When Ti3F6Br2Cl4 (space group C2/m) is calculated with r2SCAN+D3(BJ)-ATM, the volume is 23 Å³/atom.